Simulation summary

| Crystal | Case | Method | Remark | Thermodynamic transition level ε(+2/+1) relative to the valence band maximum of amorphous InGa3Zn2O8 [eV] | (+2/+1) charge transition level below the CBM of amorphous InGa3Zn2O8 [eV] | Thermodynamic transition level ε(+2/+1) relative to the valence band maximum of amorphous Al2O3 [eV] | (+2/+1) charge transition level below the CBM of amorphous Al2O3 [eV] |
|---|---|---|---|---|---|---|---|
| substitutional N on an O site near the amorphous Al2O3/amorphous InGa3Zn2O8 interface | layer: amorphous Al2O3, distance from interface 1: 0.7 Å, bonded atoms: 3 Al | HSE | one site in one model; a metastable level; includes a wider rearrangement of the stack; not converged with the cell's size; this method missed its lab check | 1.05 | 1.81 | 0.78 | 4.66 |